Computed values

compound  symmetry  method  Fermi-level band narrowing in r2SCAN-based single-shot GW [%]  width of the occupied bands in r²SCAN-based single-shot GW [eV]  G_0W_0(r²SCAN) QP spectral weight Z at the Fermi energy
SbSe2  P-3m1  G0W0@r2SCAN  -2  5.98  0.683
CaIn5O8  F-43m  G0W0@r2SCAN  -11  2.63  0.631
ScTa2O6  P321  G0W0@r2SCAN  -2  0.47  0.587
BaHg2Bi  Fm-3m, no. 225  G0W0@r2SCAN  -1  5.89  0.738
K3Nb8O10F4  P4mm, no. 99  G0W0@r2SCAN  -8  9.02  0.653
K2Sb3Te6  C2/m, no. 12  G0W0@r2SCAN  -2  4.74  0.679
Ba8Ta7O24  P3m1  G0W0@r2SCAN  -12  1.36  0.603
In3Se2S2  R-3m  G0W0@r2SCAN  -2  7.65  0.687
Ba2Bi  I4/mmm, no. 139  G0W0@r2SCAN  -2  3.31  0.649